Calculations on ordered CoIn0.5Ga0.5 (space group No. 123) with DFT-r2SCAN yield a volume-specific absorption cross-section σ_abs/V of a small sphere in H₂O (400–700 nm) of 16 μm²/μm³ and a volume-specific absorption cross-section σ_abs/V of a small sphere in H₂O (700–1350 nm) of 5.8 μm²/μm³.